At the PBE level, In3Al3P3Sb2As [Aem2, orthorhombic] shows a ΔE relative to the Pmm2 configuration of -9.942 meV per atom.
At the PBE0 level, Al4PAs2Sb [Amm2, orthorhombic] (remark: doubtful: it includes the strain energy of another functional's geometry) shows a ΔE relative to the Pmm2 configuration of 15.24 meV per atom.